{"formula": "gas-phase reaction Ta(SiH3)Cl4 → Ta(SiH3)Cl3 + Cl", "xc": "PBE0-D3(BJ)", "Ta-Cl bond distance to the departing ligand in the reactant complex [Å]": 2.296, "total Mayer-Wiberg bond order to the leaving ligand": 0.98, "relaxed force constant of the bond that breaks [N/m]": 234, "net Bader charge on the leaving group in the reactant [e]": -0.55, "De to unrelaxed fragments [kJ mol⁻¹]": 451}
{"formula": "the gas-phase reaction TaCl(NH2)4 → Ta(NH2)4 + Cl", "xc": "PBE0-D3(BJ)", "Ta-Cl bond distance to the departing ligand in the reactant complex [Å]": 2.413, "total Mayer-Wiberg bond order to the leaving ligand": 0.70, "relaxed force constant of the bond that breaks [N/m]": 152, "net Bader charge on the leaving group in the reactant [e]": -0.69, "De to unrelaxed fragments [kJ mol⁻¹]": 515}
{"formula": "the gas-phase reaction TaCl3(OiPr)2 → TaCl2(OiPr)2 + Cl", "xc": "PBE0-D3(BJ)", "Ta-Cl bond distance to the departing ligand in the reactant complex [Å]": 2.386, "total Mayer-Wiberg bond order to the leaving ligand": 0.76, "relaxed force constant of the bond that breaks [N/m]": 166, "net Bader charge on the leaving group in the reactant [e]": -0.63, "De to unrelaxed fragments [kJ mol⁻¹]": 503}
{"formula": "gas-phase reaction TaOCl3 → TaOCl2 + Cl", "xc": "PBE0-D3(BJ)", "Ta-Cl bond distance to the departing ligand in the reactant complex [Å]": 2.271, "total Mayer-Wiberg bond order to the leaving ligand": 1.00, "relaxed force constant of the bond that breaks [N/m]": 286, "net Bader charge on the leaving group in the reactant [e]": -0.56, "De to unrelaxed fragments [kJ mol⁻¹]": 499}
{"formula": "gas-phase reaction TaCl4(OtBu) → TaCl3(OtBu) + Cl", "xc": "PBE0-D3(BJ)", "Ta-Cl bond distance to the departing ligand in the reactant complex [Å]": 2.344, "total Mayer-Wiberg bond order to the leaving ligand": 0.86, "relaxed force constant of the bond that breaks [N/m]": 194, "net Bader charge on the leaving group in the reactant [e]": -0.59, "De to unrelaxed fragments [kJ mol⁻¹]": 465}
{"formula": "the gas-phase reaction TaCl4(OEt) → TaCl3(OEt) + Cl", "xc": "PBE0-D3(BJ)", "Ta-Cl bond distance to the departing ligand in the reactant complex [Å]": 2.345, "total Mayer-Wiberg bond order to the leaving ligand": 0.86, "relaxed force constant of the bond that breaks [N/m]": 197, "net Bader charge on the leaving group in the reactant [e]": -0.59, "De to unrelaxed fragments [kJ mol⁻¹]": 464}